Compound	System	Theory	Remark	Domain-wall width, defined as 2ξ of the fitted tanh profile [Å]
LiTaO3 (space group R3c), 180° domain boundary on (10-10)	the X wall, at -1% biaxial strain across the polar axis	r2SCAN+rVV10	-	2.0
tetragonal BaTiO3 with a 180° domain wall parallel to (100)	at -2.5% biaxial strain across the polar axis	r2SCAN+rVV10	this method missed its lab check	2.2
the 180° domain wall on (110) in tetragonal KNbO3	at -1% biaxial strain across the polar axis	DFT-r2SCAN	the same calculation in r2SCAN+rVV10 missed its lab check	3.0